Calculated properties

When Zr₃Pd₂Pt₂As₄ (space group Fmm2, no. 42) is calculated with LDA (remark: doubtful: it includes the strain energy of another functional's geometry), the mixing enthalpy with respect to I4̄2m Zr₃Pt₄As₄ and I4̄2m Zr₃Pd₄As₄ is 0.305 meV atom⁻¹.